thermal ALD of PtSi on Si-terminated PtSi(011) (axes b < a < c) from Pt(CH3)3Cp, then SiH3N(CH3)2 (doses: 10 Pa for 2 s then 100 Pa for 10 s, with 5 s purges) was studied in a mean-field microkinetic model on rev-vdW-DF2 (worse than guessing on published processes) (remark: this model missed its lab check; the model has no sink for the precursor's carbon, so any that stays limits growth; saturation is unsure, as dense layers rebuild the surface; no growth of PtSi, with solid C favoured; that may be false, as this functional puts deposition too far uphill; not yet steady), where its net growth per cycle of platinum at a deposition temperature of 300 °C equals 0.0079 atoms/nm², its net growth per cycle of silicon at a deposition temperature of 300 °C equals 0.0079 atoms/nm², its net growth per cycle of platinum at a deposition temperature of 400 °C equals 0.0083 atoms/nm² and its net growth per cycle of silicon at a deposition temperature of 400 °C equals 0.0083 atoms/nm².